Relaxed structures from a DFT study of interstitial O near the interface of amorphous HfO2 on monolayer MoS2

They can include metastable forms and reference structures, such as a clean host or a free molecule. Learned potentials proposed many of the starting structures, and made any amorphous part.

A periodic cell (H8Hf46Mo16O97S32, charge +1, net moment 1 μB), relaxed in HSE06+D3(BJ):
199
Lattice="12.6898 0 0 0 10.9897 0 0 0 19.6023" pbc="T T T"
O 0.938 7.344 0.107
S 1.092 1.679 1.524
S 4.273 1.682 1.503
S 7.449 1.683 1.527
S 2.676 4.404 1.506
S 5.87 4.401 1.52
S 12.188 4.405 1.534
S 10.615 7.142 1.505
S 4.279 7.182 1.485
S 7.452 7.166 1.494
S 2.689 9.947 1.486
S 5.85 9.947 1.511
S 12.2 9.947 1.478
S 9.022 9.957 1.514
S 10.614 1.698 1.563
S 9.043 4.4 1.564
S 1.063 7.216 1.586
Mo 2.691 0.77 3.047
Mo 4.27 3.506 3.043
Mo 2.712 6.248 3.012
Mo 5.857 6.26 3.027
Mo 4.268 9.012 3.027
Mo 7.429 8.999 3.02
Mo 10.624 8.995 3.008
Mo 1.1 9.056 3.033
Mo 5.854 0.77 3.054
Mo 9.019 0.768 3.073
Mo 12.201 0.753 3.062
Mo 1.098 3.506 3.066
Mo 7.441 3.505 3.075
Mo 10.625 3.51 3.112
Mo 12.175 6.242 3.059
Mo 9.023 6.26 3.054
S 1.121 7.185 4.534
S 9.023 9.877 4.527
S 10.609 1.647 4.629
S 1.103 1.664 4.589
S 4.27 1.684 4.588
S 7.424 1.674 4.615
S 2.7 4.433 4.58
S 5.842 4.442 4.582
S 9.016 4.442 4.622
S 12.223 4.431 4.625
S 4.275 7.181 4.561
S 7.425 7.183 4.57
S 10.598 7.189 4.578
S 2.7 9.932 4.581
S 5.852 9.912 4.576
S 12.194 9.898 4.554
H 9.001 10.085 6.674
H 11.337 7.364 6.935
H 9.049 3.331 7.14
O 2.513 1.933 7.224
O 12.1 2.507 7.342
O 11.943 10.605 7.29
H 6.353 5.35 7.423
O 12.2 7.442 7.351
O 9.204 10.714 7.369
O 6.795 6.204 7.539
Hf 10.764 1.133 7.551
O 1.643 4.679 7.626
O 3.679 6.533 7.653
O 5.369 3.8 7.801
O 4.339 9.721 7.83
O 8.997 2.741 7.905
O 1.94 9.699 7.966
Hf 3.127 0.435 8.33
O 5.205 1.008 8.271
Hf 1.081 2.77 8.338
Hf 3.638 4.646 8.296
O 11.062 4.938 8.341
Hf 0.005 9.214 8.408
O 7.604 8.906 8.484
Hf 0.152 5.748 8.565
Hf 3.283 8.148 8.624
Hf 6.624 2.51 8.66
Hf 6.011 10.135 8.853
O 1.329 7.444 9.072
Hf 7.256 6.968 9.243
O 7.532 0.588 9.262
O 1.094 1.038 9.318
O 10.497 0.643 9.444
O 9.153 6.344 9.429
O 10.754 8.758 9.408
Hf 9.15 9.976 9.4
O 3.009 3.119 9.597
O 7.542 4.286 9.568
Hf 9.667 4.322 9.591
O 5.345 7.997 9.557
O 0.605 4.175 9.886
O 3.754 5.442 10.188
O 3.2 0.076 10.342
O 0.481 9.623 10.365
O 6.011 2.454 10.534
O 12.268 6.462 10.464
O 11.154 3.103 10.577
O 3.103 8.204 10.749
O 8.509 8.447 10.848
O 5.824 10.47 10.79
Hf 10.279 7.26 10.922
O 8.6 2.554 11.048
O 6.546 6.12 11.067
Hf 1.218 0.423 11.201
Hf 0.942 7.871 11.191
Hf 10.351 1.484 11.324
Hf 4.679 6.897 11.261
O 8.925 10.84 11.314
Hf 7.15 0.967 11.418
O 10.319 5.257 11.366
Hf 3.019 3.896 11.471
Hf 6.927 4.065 11.563
Hf 12.256 4.574 11.615
Hf 4.072 10.098 11.879
O 1.551 5.288 12.003
O 1.855 2.198 12.113
O 11.701 8.173 12.126
O 12.094 0.688 12.206
O 4.968 4.101 12.302
O 5.238 8.488 12.509
O 2.103 10.119 12.509
Hf 8.327 9.209 12.745
O 9.345 7.307 12.996
O 4.588 0.546 13.054
O 6.94 2.336 13.068
O 8.285 4.591 13.069
O 3.816 6.386 13.073
O 1.578 7.767 13.069
O 7.182 10.771 13.165
O 9.875 1.625 13.315
O 12.371 3.504 13.375
O 10.011 9.76 13.518
O 2.862 3.916 13.706
O 12.261 6.086 13.725
Hf 1.846 5.968 14.005
Hf 11.105 7.901 14.037
Hf 11.251 0.289 14.133
Hf 1.395 2.49 14.138
O 6.135 5.838 14.172
Hf 8.62 2.927 14.309
Hf 5.027 7.564 14.313
Hf 5.974 0.83 14.413
Hf 4.731 4.361 14.415
Hf 8.16 6.2 14.412
O 7.248 8.206 14.364
Hf 1.647 9.323 14.427
O 12.307 9.525 14.536
O 1.767 0.409 14.691
O 3.606 8.951 14.855
O 4.891 2.421 15.15
Hf 11.661 4.668 15.156
O 10.15 6.151 15.189
O 12.521 1.674 15.342
O 1.024 4.438 15.324
O 3.586 5.824 15.409
O 10.286 3.195 15.483
O 1.278 7.386 15.457
O 7.626 1.67 15.556
O 7.966 4.487 15.552
O 5.767 10.254 15.652
O 10.256 0.458 15.818
O 9.95 8.617 15.872
O 2.366 2.462 16.094
O 5.346 7.702 16.321
Hf 7.113 8.845 16.438
O 5.407 4.449 16.575
O 7.972 6.922 16.588
Hf 1.379 0.608 16.719
O 1.764 9.56 16.681
O 12.059 6.086 16.837
Hf 3.998 9.416 16.84
Hf 11.313 1.974 17.044
Hf 4.352 2.3 17.11
O 11.969 3.998 17.203
Hf 10.215 7.03 17.166
O 3.43 0.422 17.315
Hf 1.392 3.852 17.278
Hf 10.4 10.059 17.32
O 8.185 10.299 17.319
O 12.176 0.041 17.409
Hf 7.302 4.968 17.364
Hf 3.967 5.872 17.41
Hf 1.064 7.614 17.407
Hf 7.853 1.402 17.519
O 11.815 8.347 17.584
O 1.901 5.756 17.745
O 3.222 7.813 17.8
O 5.91 1.413 17.928
O 0.627 2.121 17.993
O 3.406 3.832 18.038
O 7.872 3.297 18.128
O 5.763 9.292 18.104
O 9.845 1.182 18.188
O 9.241 5.541 18.246
O 5.783 6.024 18.532
H 5.971 10.133 18.526
O 9.582 8.472 18.594
H 9.635 4.804 18.717
H 8.692 8.576 18.931
H 5.947 6.861 18.973

A periodic cell (H8Hf46Mo16O97S32, charge +2), relaxed in HSE06+D3(BJ):
199
Lattice="12.6898 0 0 0 10.9897 0 0 0 19.6023" pbc="T T T"
O 1.051 7.375 0.11
S 1.162 1.7 1.528
S 4.339 1.701 1.511
S 7.512 1.698 1.526
S 2.745 4.426 1.517
S 5.937 4.418 1.528
S 12.259 4.421 1.541
S 4.346 7.201 1.497
S 7.516 7.181 1.497
S 10.683 7.156 1.504
S 2.76 9.965 1.494
S 5.918 9.963 1.516
S 9.091 9.97 1.51
S 12.273 9.963 1.479
S 10.683 1.716 1.562
S 9.115 4.409 1.575
S 1.142 7.238 1.593
Mo 2.783 6.268 3.024
Mo 5.926 6.277 3.035
Mo 4.337 9.03 3.036
Mo 7.499 9.015 3.022
Mo 10.694 9.011 3.006
Mo 1.171 9.075 3.039
Mo 2.759 0.788 3.054
Mo 5.921 0.787 3.058
Mo 9.086 0.783 3.069
Mo 12.268 0.77 3.061
Mo 1.166 3.526 3.073
Mo 4.338 3.523 3.052
Mo 7.508 3.519 3.079
Mo 10.697 3.525 3.117
Mo 9.091 6.275 3.055
Mo 12.245 6.259 3.058
S 1.187 7.204 4.54
S 9.095 9.894 4.526
S 1.165 1.681 4.59
S 4.338 1.701 4.595
S 7.494 1.687 4.615
S 10.672 1.66 4.627
S 2.769 4.45 4.59
S 5.913 4.457 4.589
S 9.085 4.457 4.625
S 12.291 4.451 4.63
S 4.347 7.199 4.572
S 7.497 7.2 4.575
S 10.665 7.205 4.574
S 5.924 9.93 4.581
S 12.262 9.916 4.555
S 2.768 9.951 4.588
H 8.991 10.111 6.67
H 11.362 7.391 6.874
H 9.011 3.342 7.116
O 2.509 1.954 7.216
O 12.076 2.535 7.333
O 12.21 7.473 7.322
O 11.916 10.635 7.277
H 6.337 5.366 7.414
O 9.175 10.742 7.369
Hf 10.739 1.161 7.541
O 6.776 6.22 7.544
O 1.638 4.698 7.606
O 3.669 6.547 7.668
O 5.36 3.814 7.804
O 4.33 9.743 7.831
O 8.974 2.769 7.895
O 1.927 9.727 7.954
Hf 3.117 0.46 8.324
O 5.194 1.028 8.281
Hf 1.064 2.79 8.311
Hf 3.627 4.655 8.292
O 11.057 4.985 8.313
Hf 12.68 9.242 8.378
Hf 0.154 5.782 8.531
O 7.586 8.926 8.483
Hf 3.269 8.172 8.616
Hf 6.612 2.529 8.661
Hf 5.998 10.154 8.853
O 1.318 7.474 9.067
Hf 7.24 6.99 9.239
O 7.519 0.603 9.277
O 1.075 1.067 9.312
O 10.474 0.668 9.441
O 9.138 6.371 9.411
O 10.742 8.775 9.39
Hf 9.14 9.996 9.393
O 2.992 3.122 9.593
O 7.535 4.296 9.577
Hf 9.662 4.355 9.55
O 5.329 8.011 9.564
O 0.589 4.201 9.845
O 3.759 5.428 10.197
O 3.174 0.082 10.34
O 0.456 9.65 10.339
O 6.001 2.47 10.545
O 11.132 3.122 10.54
O 12.271 6.489 10.452
O 3.086 8.212 10.746
O 8.496 8.463 10.836
O 5.801 10.485 10.795
Hf 10.273 7.28 10.899
O 8.575 2.56 11.072
O 6.533 6.125 11.078
Hf 1.194 0.43 11.181
Hf 4.663 6.9 11.248
Hf 0.927 7.915 11.176
Hf 10.335 1.513 11.315
O 10.308 5.274 11.332
O 8.92 10.851 11.325
Hf 7.141 0.975 11.418
Hf 3.03 3.869 11.468
Hf 6.93 4.072 11.564
Hf 12.256 4.6 11.557
Hf 4.048 10.096 11.866
O 1.562 5.238 12.003
O 1.877 2.169 12.125
O 11.687 8.215 12.113
O 12.073 0.696 12.206
O 4.957 4.073 12.328
O 5.212 8.49 12.509
O 2.058 10.085 12.491
Hf 8.304 9.214 12.729
O 9.325 7.32 12.976
O 4.538 0.522 13.082
O 6.926 2.335 13.099
O 8.303 4.577 13.085
O 3.81 6.363 13.077
O 1.564 7.733 13.069
O 7.155 10.772 13.164
O 9.866 1.657 13.327
O 12.354 3.439 13.296
O 9.982 9.757 13.543
O 12.219 6.031 13.554
O 2.815 3.912 13.753
Hf 1.831 5.949 13.993
Hf 11.082 7.943 14.02
Hf 11.225 0.299 14.123
Hf 1.381 2.45 14.125
O 6.134 5.825 14.182
Hf 8.585 2.907 14.334
Hf 5.019 7.558 14.301
Hf 5.943 0.821 14.409
Hf 4.706 4.357 14.412
Hf 8.153 6.203 14.396
O 7.234 8.205 14.354
Hf 1.626 9.303 14.407
O 12.297 9.549 14.529
O 1.762 0.394 14.688
Hf 11.604 4.634 14.895
O 3.572 8.908 14.869
O 10.221 6.225 15.131
O 4.858 2.413 15.154
O 12.495 1.644 15.34
O 0.875 4.404 15.366
O 3.544 5.822 15.41
O 10.305 3.194 15.536
O 1.134 7.336 15.457
O 7.587 1.667 15.586
O 8.009 4.5 15.566
O 5.741 10.24 15.657
O 10.217 0.463 15.817
O 9.966 8.61 15.899
O 2.325 2.458 16.099
O 5.348 7.686 16.307
Hf 7.104 8.822 16.433
O 7.984 6.904 16.546
O 5.375 4.444 16.569
Hf 1.333 0.593 16.702
O 1.764 9.551 16.668
Hf 4.017 9.431 16.832
O 11.546 5.263 16.934
Hf 11.251 1.943 17.045
Hf 4.322 2.295 17.107
Hf 10.168 6.925 17.172
O 3.394 0.424 17.301
Hf 1.394 3.837 17.302
Hf 10.317 10.042 17.309
O 8.158 10.296 17.307
Hf 7.268 4.962 17.363
Hf 3.949 5.877 17.4
Hf 1.132 7.676 17.424
O 12.134 10.952 17.394
Hf 7.803 1.396 17.548
O 11.932 4.075 17.615
O 11.845 7.987 17.566
O 1.825 5.78 17.663
O 3.261 7.815 17.802
O 5.863 1.415 17.94
O 0.523 2.126 17.943
O 3.357 3.843 18.032
O 7.853 3.294 18.115
O 5.765 9.253 18.1
O 9.811 1.152 18.189
O 9.08 5.615 18.372
O 5.753 6.014 18.518
O 9.582 8.434 18.559
H 5.984 10.05 18.593
H 9.448 4.904 18.903
H 5.912 6.819 19.018
H 8.741 8.464 19.015

A periodic cell (H8Hf46Mo16O96S32), relaxed in r2SCAN+rVV10:
198
Lattice="12.6898 0 0 0 10.9897 0 0 0 19.6023" pbc="T T T"
S 1.207 1.348 1.532
S 4.373 1.353 1.532
S 7.533 1.356 1.529
S 10.719 1.357 1.535
S 2.781 4.084 1.539
S 5.954 4.093 1.523
S 9.135 4.084 1.52
S 12.316 4.081 1.516
S 1.211 6.844 1.5
S 7.545 6.846 1.507
S 10.721 6.832 1.484
S 4.36 6.856 1.524
S 2.801 9.606 1.517
S 9.132 9.6 1.529
S 12.32 9.603 1.493
S 5.955 9.609 1.554
Mo 10.735 8.666 3.042
Mo 2.786 0.435 3.093
Mo 5.957 0.444 3.102
Mo 9.124 0.439 3.078
Mo 12.31 0.425 3.08
Mo 1.201 3.174 3.1
Mo 4.376 3.182 3.091
Mo 7.544 3.186 3.082
Mo 10.725 3.19 3.089
Mo 2.789 5.927 3.074
Mo 5.959 5.932 3.064
Mo 9.133 5.928 3.055
Mo 12.313 5.928 3.054
Mo 1.211 8.674 3.056
Mo 4.371 8.679 3.088
Mo 7.543 8.67 3.076
S 1.188 1.333 4.646
S 10.71 1.347 4.643
S 5.964 4.112 4.634
S 9.132 4.114 4.635
S 12.309 4.122 4.636
S 1.206 6.845 4.621
S 4.381 6.841 4.628
S 7.55 6.841 4.62
S 10.718 6.841 4.599
S 2.78 9.583 4.643
S 9.145 9.564 4.594
S 12.316 9.566 4.601
S 4.37 1.353 4.656
S 7.544 1.359 4.652
S 2.799 4.104 4.651
S 5.964 9.587 4.654
H 9.043 10.161 6.71
H 11.271 7.465 7.003
O 2.496 2.022 7.188
H 9.108 3.429 7.191
O 12.119 2.605 7.316
O 11.966 10.697 7.284
O 12.158 7.539 7.379
O 9.219 10.831 7.381
H 6.365 5.442 7.486
Hf 10.788 1.224 7.582
O 1.636 4.811 7.596
O 6.735 6.337 7.603
O 3.671 6.711 7.579
O 5.392 3.924 7.793
O 4.34 9.858 7.85
O 9.029 2.823 7.949
O 1.941 9.834 8.017
Hf 3.661 4.822 8.224
O 5.212 1.133 8.286
Hf 1.101 2.892 8.309
Hf 3.136 0.567 8.355
O 11.094 4.978 8.414
Hf 0.001 9.317 8.439
O 7.602 9.047 8.482
Hf 0.153 5.867 8.564
Hf 6.64 2.607 8.67
Hf 3.288 8.277 8.655
Hf 6.008 10.26 8.901
O 1.324 7.558 9.058
O 7.56 0.709 9.285
O 1.085 1.184 9.325
Hf 7.256 7.132 9.279
O 10.739 8.882 9.421
Hf 9.14 10.11 9.436
O 10.549 0.742 9.489
O 3.063 3.253 9.504
O 9.141 6.432 9.458
O 7.535 4.372 9.576
O 5.336 8.174 9.592
Hf 9.654 4.403 9.669
O 0.745 4.311 9.952
O 3.694 5.67 10.086
O 3.213 0.265 10.371
O 12.209 6.596 10.427
O 0.476 9.744 10.392
O 6.01 2.547 10.54
O 11.23 3.201 10.624
O 3.073 8.345 10.774
O 5.844 10.653 10.838
O 8.475 8.586 10.859
O 6.52 6.277 11.048
Hf 10.254 7.392 10.961
O 8.677 2.669 11.074
Hf 1.217 0.551 11.211
Hf 0.915 7.952 11.2
Hf 2.868 4.109 11.326
Hf 4.64 7.034 11.309
Hf 10.406 1.575 11.375
O 10.318 5.363 11.412
O 8.954 10.96 11.364
Hf 7.178 1.114 11.499
Hf 6.824 4.211 11.526
Hf 12.258 4.742 11.62
O 1.532 5.639 11.919
Hf 4.105 10.313 11.941
O 1.823 2.369 12.061
O 4.85 4.373 12.151
O 11.653 8.309 12.158
O 12.13 0.76 12.34
O 5.231 8.68 12.498
O 2.139 10.34 12.546
Hf 8.321 9.358 12.799
O 8.219 4.746 12.938
O 6.915 2.506 13.039
O 9.341 7.439 12.983
O 3.765 6.656 13.127
O 1.542 8.013 13.059
O 4.65 0.622 13.243
O 7.221 10.941 13.263
O 9.899 1.661 13.373
O 12.431 3.686 13.351
O 2.784 4.148 13.579
O 12.254 6.24 13.621
O 9.958 9.905 13.691
Hf 1.837 6.198 13.973
Hf 1.424 2.679 14.109
O 6.032 6.056 14.062
Hf 11.057 7.97 14.124
Hf 11.265 0.399 14.244
Hf 8.61 3.083 14.183
Hf 4.641 4.615 14.316
Hf 8.072 6.273 14.303
O 7.254 8.269 14.304
Hf 5.029 7.884 14.367
Hf 1.606 9.54 14.422
O 12.257 9.615 14.546
O 1.844 0.632 14.682
Hf 6.035 0.874 14.68
O 4.974 2.687 15.022
O 3.469 9.102 15.017
Hf 11.698 4.893 15.092
O 9.997 6.091 15.079
O 12.541 1.869 15.303
O 10.359 3.366 15.319
O 1.062 4.644 15.326
O 3.431 5.968 15.406
O 1.339 7.627 15.398
O 5.705 9.929 15.412
O 7.853 1.77 15.462
O 7.807 4.463 15.455
O 9.731 8.548 15.888
O 2.481 2.702 16.107
O 10.766 0.456 16.31
O 11.909 6.733 16.303
O 5.272 4.731 16.409
O 7.833 6.801 16.355
O 5.28 7.679 16.4
Hf 7.204 8.763 16.421
O 8.133 10.487 16.554
Hf 1.583 0.842 16.69
O 1.183 9.861 16.707
O 5.83 1.044 16.905
Hf 11.276 2.412 16.924
Hf 4.147 9.602 16.921
Hf 4.721 2.803 17.018
O 12 4.273 17.119
Hf 10.015 6.909 17.104
Hf 0.738 7.847 17.221
Hf 1.407 4.065 17.269
Hf 7.227 5.015 17.307
O 3.376 0.432 17.424
Hf 7.819 1.391 17.448
Hf 3.87 6.196 17.36
Hf 9.993 9.982 17.461
O 1.66 6.037 17.744
O 3.069 8.114 17.749
O 0.483 2.131 17.872
O 9.463 2.748 17.864
O 6.662 3.145 17.955
H 9.38 3.744 18.01
O 3.392 4.159 18.016
O 9.094 5.338 18.046
O 11.419 8.5 17.986
O 5.906 9.336 18.096
O 8.665 8.355 18.177
O 5.753 6.08 18.491
O 9.11 0.291 18.651
H 6.175 10.025 18.714
H 5.993 6.901 18.938
H 8.426 8.338 19.111
